ZrNb3C4 (R-3m)
functional: r2SCAN meta-GGA
elongation of the equilibrium morphology: 1
flatness of the minimum-surface-energy crystal shape: 1
area fraction of the dominant facet family in the Wulff shape: 100 %
area-averaged γ of the equilibrium crystal shape (ECS): 1.60 J m-2
formation energy E_f of 5 nm NPs: -0.565 eV/atom
ECS sphericity: 0.81

SnGe₄Te₄Se (R3m)
functional: HSE06+D3
formation energy: -0.15 eV/atom

Mg₃Te₂Se (Cc)
functional: HSE06 hybrid DFT
bandgap calculated with spin–orbit coupling (SOC): 2.98 eV

Zn2Si2SbP3 (C2)
functional: r2SCAN meta-GGA
volume per atom: 20.8 A^3/atom

delafossite CuFeO2 (R-3m)
functional: r²SCAN+U
elongation of the equilibrium morphology: 1.892
flatness of the minimum-surface-energy crystal shape: 1
area fraction of the dominant facet family in the Wulff shape: 89 %
area-averaged γ of the equilibrium crystal shape (ECS): 0.84 J m-2
formation energy E_f of 5 nm NPs: -1.183 eV/atom
ECS sphericity: 0.80

(100)-oriented LaScPt surface (P4/nmm)
functional: r²SCAN+rVV10
surface energy γ: 1.20 J m-2

BaCaPb (Pnma)
functional: r²SCAN+rVV10
formation energy: -0.78 eV/atom

SrGaP (Pnma)
functional: HSE06 hybrid DFT
total magnetic moment per atom: 0.00 μB per atom